Simulation summary

r²SCAN+rVV10 run on La6SbSe2S3 (space group #12) finished: mean Bader basin volume V_Bader of La = 23.3 Å^3, mean Bader basin volume V_Bader of Sb = 40.2 Å^3, mean Bader basin volume V_Bader of Se = 33.6 Å^3, mean Bader basin volume V_Bader of S = 28.6 Å^3
r²SCAN+U run on Li4Cu3MnO8 (space group #166) finished: mean Bader basin volume V_Bader of Li = 2.9 Å^3, mean Bader basin volume V_Bader of Cu = 7.9 Å^3, mean Bader basin volume V_Bader of Mn = 6.5 Å^3, mean Bader basin volume V_Bader of O = 12.0 Å^3